LaAg6Al2 [P4/mmm] / optB88-vdW / density of states within about 0.4 eV of the Fermi level 0.432 states/eV per atom
orthorhombic ordered Rb0.5Li0.5Cl [Cmcm, No. 63], (100) slab, slab thickness = 10.2 Å / HSEsol / ionization energy 7.2 eV
monoclinic iridium platinum palladium germanide IrPtPd2Ge4 [Pm, No. 6] / DFT-LDA / calculated band gap 0.0 eV
monoclinic intermetallic Nb2Mo3 [C2/m, No. 12] / GGA-PBEsol / density of states within about 0.2 eV of the Fermi level 0.570 states/eV per atom
VRh3 [Pm-3m], Nb substituting for V, 1 in 8 / r²SCAN / substitution energy -0.5 eV
monoclinic calcium zinc arsenide CaZnAs [C2/m, No. 12], (010) slab, slab thickness = 8.4 Å / DFT-LDA / electron affinity 3.0 eV
orthorhombic strontium calcium gold silicide SrCaAuSi3 [Fmmm, No. 69], neutral strontium on the calcium site, pure-element reservoirs, 24-atom supercell / rev-vdW-DF2 (remark: doubtful: it includes the strain energy of another functional's geometry) / defect formation energy 0.0 eV
orthorhombic ordered Mg0.4Cd0.6Se0.4Te0.6 [Imm2, No. 44], (100) slab, slab thickness = 4.5 Å / HISS / ionization energy 6.3 eV
MgCdZn2Te4 [R3m], (11-20) surface, 11.0 Å film / PET-OMat-S (machine-learned potential) / surface energy 0.2 J/m2
cubic spinel Ga2ZnO4, sodium-for-zinc substitution, 1 of 8 replaced / MACE-MPA-0 (machine-learned potential) / substitution energy 0.9 eV
V3Mn2Al2 [R-3m], neutral V vacancy (4-fold site), 28-atom cell / r²SCAN (remark: doubtful) / density of states within about 0.4 eV of the Fermi level 0.580 states/eV per atom / largest spin moment on one atom 3.343 μB
NbVMn2 [P4/mmm] / DFT-LDA / calculated band gap 0.0 eV